Simulation summary

Compound, Case, Functional, Remark, "Zr 3d binding energy relative to gas-phase ZrF4 (solid referenced to the Fermi level, gas to the vacuum level) [eV]"
monoclinic ZrO2(010) sandwiched between TiN(001) electrodes with an excess of 5.5 O atoms/nm², Zr atom (bonded to 6 O at 2.05 to 2.15 Å; 3.5 Å from the defect's centre; 3.4 Å into the monoclinic ZrO2(010) from the electrode's outer plane) at La on Zr's site (2.8 Å into the monoclinic ZrO2(010) from the electrode's outer plane) in a stack, LAK ΔSCF on r2SCAN geometries, "atoms' shifts narrowly missed their lab check; one small model of the interface; includes a wider rearrangement of the stack; a final state screened by an electron from the metal, up to 1 eV under the poorly screened one; the oxide's binding energies are probably too high", -9.02